First-principles data

Ba2SrS3 (space group P-3m1) / r²SCAN+rVV10 / density of states effective mass for electrons: 1.1 m₀ / effective density of states in the conduction band at 300 K: 2.8e+19 cm⁻³ / spacing of the two lowest CBs: 1.52 eV / hole effective mass: 0.96 m₀ / density-of-states mass md* for holes: 1.8 m₀ / effective density of states in the valence band at 300 K: 6.2e+19 cm⁻³
CsN3S2O4 (space group P21/c) / r²SCAN / hole effective mass mh* at 10° from [001]: 5.5 m₀ / m* of holes at 10° from the normal to (100): 13 m₀
C4H12CuN10O8 (space group P21/c) / r²SCAN+rVV10 / electron mass parallel to the b-axis: 8.3 m₀ / [10−1]-direction electron mass: 9.2 m₀ / effective electron mass at 27° to the a* axis: 19 m₀
L21 ScPd2Al / r²SCAN / reflectance dip wavelength: 550 nm / reflectance at the dip: 31 %
HfWB2 (space group Amm2) / r²SCAN / 450 nm reflectance: 46 % / 550 nm reflectance: 54 % / 633 nm reflectance: 58 % / 650 nm reflectance: 59 %
W5Mo6Cr (space group Immm) / r²SCAN / Cr magnetic moment: 1.08 μ_B
K5SnBi3 (space group P21/c) / HSE / theoretical direct band gap: 0.46 eV / theoretical SOC-corrected band gap: 0.00 eV
Ta2Pd9Zn (space group P4/mmm) / r²SCAN / reflectance dip wavelength: 400 nm / reflectance at the dip: 57 %
SrZnGa2Ge (space group Imm2) / r²SCAN / partial DOS of Sr 4d states at EF per eV and Sr atom: 0.14 / partial DOS of Zn 3d states at EF per eV and Zn atom: 0.008 / partial DOS of Ga 4s states at EF per eV and Ga atom: 0.051 / partial DOS of Ga 4p states at EF per eV and Ga atom: 0.18 / partial DOS of Ge 4s states at EF per eV and Ge atom: 0.026 / partial DOS of Ge 4p states at EF per eV and Ge atom: 0.21
Rb3CeY2S6 (space group C2/m) / r²SCAN+rVV10 / Y–S nearest-neighbor distance: 2.77 angstrom / Ce–S nearest-neighbor distance: 2.86 angstrom / Rb–S nearest-neighbor distance: 3.27 angstrom
Y4BiTe3 (space group Cmmm) / r²SCAN+rVV10 / (ρλ)_max (worst transport axis): 17.3 ×10⁻¹⁶ Ω m²
NaZnSc(SO4)3 (space group R3c) / r²SCAN / E_hull: 0.0 meV atom⁻¹ / E_coh: 4.72 eV atom⁻¹ / mass per unit volume: 2.91 g cm⁻³
WFe3 (space group P4/mmm) / r²SCAN / magnitude of the W spin magnetic moment with spin-orbit coupling: 0.31 μ_B / total spin mag. moment incl. SO coupling: 6.69 μB per formula unit
Ca3Au3Ga8 (space group C2/m) / r²SCAN / intraband plasma frequency: 4.03 eV / root-mean-square Fermi velocity: 6.61 ×10⁵ m/s / interconnect figure of merit ρλ: 21.0 ×10⁻¹⁶ Ω m² / minimum unscreened plasma frequency: 3.49 eV / maximum plasma energy ħω_p: 4.87 eV / electrical resistivity times electron mean free path (ρ·λ) for transport along the best axis: 14.5 ×10⁻¹⁶ Ω m²
ThWO4(TeO3) (space group P21/c) / r²SCAN / elastic modulus c11: 146 GPa / elastic modulus c12: 65.2 GPa / elastic modulus c13: 59.0 GPa / elastic modulus c22: 155 GPa / elastic modulus c23: 98.2 GPa / elastic modulus c33: 171 GPa
MgPt7 (space group Fm-3m) / r²SCAN / bulk modulus B: 241 GPa
Nb2Rh3In2 (space group R-3m) / r²SCAN / absolute value of eQV_zz/h at the indium nucleus: 77.0 MHz / highest In NQR frequency: 12.8 MHz
Ba2TiMoO6 (space group I4/mmm) / r²SCAN+U / n(O 2p) per atom summed over filled states: 5.1 / barycentre of the filled part of the O 2p band referenced to the valence band edge Ev: -3.36 eV
Rb2NbI6 (space group C2/m) / r²SCAN+rVV10 / E_hull: 0.0 meV atom⁻¹ / E_coh: 3.01 eV atom⁻¹ / mass per unit volume: 4.67 g cm⁻³ / SOC-corrected formation energy: -1.087 eV atom⁻¹
ScZr4In5 (space group P4/mmm) / r²SCAN / 450 nm reflectance: 46 % / 550 nm reflectance: 45 % / 633 nm reflectance: 48 % / 650 nm reflectance: 48 %
Ni5Pt2 (space group C2/m) / r²SCAN / intraband plasma frequency: 5.34 eV / root-mean-square Fermi velocity: 3.57 ×10⁵ m/s / interconnect figure of merit ρλ: 8.00 ×10⁻¹⁶ Ω m² / minimum unscreened plasma frequency: 5.21 eV / maximum plasma energy ħω_p: 5.55 eV / electrical resistivity times electron mean free path (ρ·λ) for transport along the best axis: 7.73 ×10⁻¹⁶ Ω m²
A15 Mo3Sn (space group Pm-3n) / r²SCAN / molybdenum electric field gradient (Vzz): 1.22 ×10²¹ V/m² / quadrupole asymmetry parameter for molybdenum: 0.00 / absolute value of eQV_zz/h at the molybdenum nucleus: 0.650 MHz / highest Mo NQR frequency: 0.195 MHz / tin electric field gradient (Vzz): 0.00 ×10²¹ V/m²
KAuGeS3 (space group P21/c) / HSE / theoretical direct band gap: 3.21 eV / theoretical SOC-corrected band gap: 3.02 eV / theoretical direct band gap with SOC: 3.05 eV
Sc8MnGa2 (space group Immm) / r²SCAN / ΔHf: -0.25 eV atom⁻¹
CsYCdBr6 (space group P312) / r²SCAN+rVV10 / density of states effective mass for electrons: 0.76 m₀ / effective density of states in the conduction band at 300 K: 1.7e+19 cm⁻³ / spacing of the two lowest CBs: 1.03 eV / hole effective mass: 7.0 m₀ / density-of-states mass md* for holes: 11 m₀ / effective density of states in the valence band at 300 K: 9.2e+20 cm⁻³
NaGdAs2O7 (space group C2) / r²SCAN / mean Bader effective charge QB of Na: 0.91 e / mean Bader effective charge QB of Gd: 2.27 e / mean Bader effective charge QB of As: 2.87 e / mean Bader effective charge QB of O: -1.27 e
Sc4Ir2Au (space group R-3m) / r²SCAN / CIELAB lightness L*: 76 / color coordinate a*: -5 / b* (CIELAB color): 12 / CIELAB chroma C*: 13
NiPd5 (space group R32) / r²SCAN with spin–orbit coupling / orbital contribution to the Ni magnetic moment with spins oriented along the c axis: 0.119 μ_B / orbital moment per Ni atom (M ∥ a): 0.084 μ_B
La2Pd3Au (space group Fmmm) / r²SCAN / intraband plasma frequency: 3.54 eV / root-mean-square Fermi velocity: 4.80 ×10⁵ m/s / interconnect figure of merit ρλ: 20.1 ×10⁻¹⁶ Ω m² / minimum unscreened plasma frequency: 3.15 eV / maximum plasma energy ħω_p: 3.83 eV / electrical resistivity times electron mean free path (ρ·λ) for transport along the best axis: 15.9 ×10⁻¹⁶ Ω m²
MnRu6Ga5 (space group Cmmm) / r²SCAN / Ru–Ga nearest-neighbor distance: 2.56 angstrom / Mn–Ru nearest-neighbor distance: 2.60 angstrom
Eu2Co12P7 (space group P-6) / r²SCAN / band center ε_3p − EF of occupied P states: -5.24 eV
La2Pt6GeB (space group I4mm) / r²SCAN (remark: metallic, and in good metals electrons carry most of the heat) / Pugh's ductility index (B/G): 3.02 / vl: 3.98 km s⁻¹ / shear sound velocity: 1.91 km s⁻¹ / average speed of sound: 2.14 km s⁻¹ / Debye characteristic temperature: 243 K / minimum lattice contribution to the thermal conductivity: 0.63 W m-1 K-1